Ba3PCl3 (Pm-3m, no. 221) was studied in PET-OMat-S (machine-learned potential), where its G_VRH equals 18.58 GPa, its modulus of elasticity (Hill average) equals 45.97 GPa, its elastic stiffness c11 equals 70.03 GPa, its elastic stiffness c12 equals 8.66 GPa, its elastic stiffness c44 equals 13.12 GPa and its Poisson's ratio νH in the Hill approximation equals 0.237.
SnGe3S4 (Pm) (+1.2% biaxial strain in the (001) plane) was studied in rVV10, where its lowest optical-branch frequency at the BZ center (negative for an imaginary mode) equals 41.35 cm-1.